DFT results

bixbyite In₂O₃ (space group Ia-3, cubic), defect pair of a substitutional magnesium impurity at the indium site and a substitutional tin impurity at the indium site, charge +1, spin 1/2, on the In site with 6 O at a mean 2.18 Å and the In site with 6 O at a mean 2.19 Å, about C1 symmetry, nucleus: In with 6 O at 2.11 to 2.29 Å, 2.29 Å from the atom with the most spin / HSE06 hybrid DFT / quadrupole coupling eQVzz/h of ¹¹⁵In 184 MHz / field-gradient asymmetry η 0.53 / net spin on the atom (in its Voronoi cell) -0.005 electrons / net s spin on the atom (in its PAW sphere) -0.003 electrons / net p spin on the atom (in its PAW sphere) -0.005 electrons / net d spin on the atom (in its PAW sphere) -0.001 electrons